DFT results

tetragonal Ni₂PtW (I4̄m2) was studied in MACE-MPA-0 (machine-learned potential), where its bulk modulus K equals 274 GPa.
CuAgHgGeSe3Te (P1) was studied in DFT-PBEsol, where its atomic volume equals 25.5 Å3/atom.
HfMoCu (P4/nmm) was studied in HSE12, where its calculated Eg equals 0.00 eV.
Within DFT-PBEsol, monoclinic KNaO₆Zr₂ (Cm) is found to have an atomic volume of 13.9 Å3/atom.
cubic AsAuBa₂ (Fm3̄m) was studied in DFT-PBEsol, where its atomic volume equals 30.3 Å3/atom.
monoclinic CGa₃N₃Sn (Pm) was studied in r²SCAN+D3(BJ)-ATM, where its harmonic average of the effective mass of holes over crystal directions equals 0.381 m₀.
lime (calcium oxide) (ε_[110] = +3%, uniaxial) was studied in DFT (r2SCAN), where its lowest zone-center optical phonon frequency (negative if imaginary) equals 261.3 1/cm.
trigonal Ac₂AsBrH₂ (P3̄m1) was studied in DFT-PBEsol, where its atomic volume equals 22.0 Å3/atom.